First-principles data

hexagonal Pd3Cu (P6_3/mmc), (0001) surface, 4.4 Å film / HSE06 / WF 5.04 eV
orthorhombic Cu2SnTe3 (Imm2), (010) surface, 19.3 Å film / r²SCAN / WF 4.56 eV
FeRh5Ga4 (P4/mmm), (110) surface, 6.3 Å film / r²SCAN / WF 4.83 eV
tetragonal Cs2RbNbOF5 (I4mm), (100) surface, 6.6 Å film / r²SCAN+D3(BJ)-ATM / WF 1.87 eV
La3Te2S (P-3m1), (10-10) surface, 11.2 Å film / GGA-PBEsol / WF 3.19 eV
rhombohedral Hf2ZrNbN4 (R-3m), (11-20) surface, 4.7 Å film / GGA-PBEsol / WF 3.61 eV
YbPb (P4/mmm), (110) surface, 10.0 Å film / r²SCAN / WF 3.18 eV
MgTiIrGa (F-43m), (110) surface, 10.9 Å film / HSE06 / WF 4.16 eV